Simulation summary

C_N substitutional defect at the 180° DW on (10-10) in wz-AlN (the zigzag inversion boundary IDB*, at -2% biaxial strain across the polar axis, charge -1, one defect per 92 Å² of wall) was studied in r2SCAN+rVV10, where its smallest C bond length, most stable domain-wall configuration equals 1.85 angstrom, its Bader partial charge of the carbon atom at its most favorable site at the domain wall equals -3.11 e, its distance from C to its nearest bonded neighbour in the preferred domain equals 1.86 angstrom and its q_Bader(C) in the preferred domain equals -3.10 e.